Computed values

GaAl3As4 (space group P3m1), neutral Ga-on-As antisite (site 4 of 4), 32-atom cell; DFT-r2SCAN (remark: doubtful); cell spin magnetic moment 0.113 μB; highest spin magnetic moment among all atomic sites 0.022 μB
Ir2Ni (space group I4/mmm), (001) face, 16.2 Å film; PET-OMat-S (machine-learned potential); specific surface energy 2.9 J m⁻²
Ag6Al (space group R-3), neutral missing aluminum atom (VAl), 28-atom cell; MVS; electronic DOS in a window of about ±0.4 eV centered on the Fermi energy 0.277 states/eV per atom
SbScTi2 (space group Cmcm); PET-MAD-S 1.6 (machine-learned potential); incompressibility 82 GPa
Mg5Zn3O8 (space group Pm), neutral O vacancy (site 5 of 8), 32-atom cell; DD-RSH-CAM (remark: doubtful); theoretical maximum bandgap in the neighbourhood of the Fermi energy 2.604 eV
AsB3PSb (space group Cm), (010) face, 8.5 Å film; DFT (LDA); ionization potential 5.5 eV
La2RhCo3As4 (space group C222), Ga substituting for As (site 1 of 3), 1 in 12; PBEsol+DMFT; largest long-lived d-shell local moment in the paramagnetic state 0.722 μB; maximum equal-time d-shell moment 1.550 μB
bismuth selenobromide (space group P6_3mc), 2D form, 1 layer; MS2 (remark: doubtful); ionization potential 6.6 eV